First-principles data

HfZrTi2O8 [C2/m, no. 12] by TPSS (remark: doubtful: it includes the strain energy of another functional's geometry) -> ΔE_f -3.26 eV per atom
MnCuAs [Pmm2] by MACE-MPA-0 (machine-learned potential) -> ΔE_f -0.06 eV per atom
BaCaZr2O6 [Fm-3m, no. 225] by rSCAN (remark: doubtful: it includes the strain energy of another functional's geometry) -> ΔE_f -3.55 eV per atom
GeSSe, two-dimensional (2D) nanosheet by GGA-PBE -> ΔE_f -0.13 eV per atom
LaLuNb2O8 [I-4, no. 82] by GGA-PBE -> ΔE_f -3.13 eV per atom
Nb5SiC6 [P31m, no. 157] by r2SCAN meta-GGA -> ΔE_f -0.35 eV per atom
Al2AsSb [P3m1, no. 156] by MS2 (remark: doubtful: it includes the strain energy of another functional's geometry) -> ΔE_f -0.37 eV per atom
CdSnO2 [P4mm, no. 99] by r2SCAN meta-GGA (remark: doubtful: it includes the strain energy of another functional's geometry) -> ΔE_f -1.14 eV per atom
Ga4O [P-43m, no. 215] by DFT-LDA -> ΔE_f -0.32 eV per atom
GaAlO3 [R-3c, no. 167] by PBE+D3(BJ) (remark: doubtful: it includes the strain energy of another functional's geometry) -> ΔE_f -2.40 eV per atom
Pb2ZnS2Se [P3m1, no. 156] by GGA-PBE -> ΔE_f -0.48 eV per atom
InBAlAs3 [Cm, no. 8] by GGA-PBEsol -> ΔE_f -0.07 eV per atom